formula  system  method  remark  core-level Ru 3d5/2 binding energy (from the Fermi level, calibrated to one measured line) [eV]  core-level Ru 3d5/2 binding-energy shift (relative to the substrate's own line) [eV]  initial-state part of the Ru 3d5/2 shift (relative to the substrate's own line) [eV]  final-state (screening) part of the Ru 3d5/2 shift (relative to the substrate's own line) [eV]
(2×2)-O_hcp/Ru(0001) at θ_O = 0.25  surface Ru atom (bonded to 9 Ru, and to N of the adsorbate; 1.1 Å below the adsorbate-free surface's top heavy atom; one of 2 alike) beside intact adsorbed Zr(NMe2)4, surface coverage 0.99 nm⁻²  r2SCAN ΔSCF on r2SCAN+rVV10 geometries  its lab check passed, but had no case like this  279.68  -0.31  -0.26  -0.05